Simulation summary

Task: estimate the HSE06 result for a Si vacancy close to the SiO2/strained Si0.75Ge0.25(110) interface (in-plane lattice constant of Si) (in the Si0.75Ge0.25, 4.7 Å away from interface 1, site bonded to 1 germanium and 3 silicon atoms) (remark: one site in one model; this method missed its lab check).
Answer: Fermi level above the amorphous SiO2 VBM at which charge states -1 and -2 have equal formation energy 4.67 eV and thermodynamic transition level (-1/-2), energy below the conduction band minimum of amorphous SiO2 2.80 eV

Task: estimate the HSE06 result for a Ga vacancy near the SiO2 interface on both polar faces of Al0.25Ga0.75N (interface 1 (SiO2 against metal-polar (0001) Al0.25Ga0.75N), 5.8 Å into Al0.25Ga0.75N, bonded to 4 N) (remark: one site in one model; the defect moves or rebonds away from this site; includes a wider rearrangement of the stack; not converged with the cell's size; an unsure charge correction; this method missed its lab check).
Answer: Fermi level above the amorphous SiO2 VBM at which charge states +3 and 0 have equal formation energy 1.89 eV and thermodynamic transition level (+3/0), energy below the conduction band minimum of amorphous SiO2 5.59 eV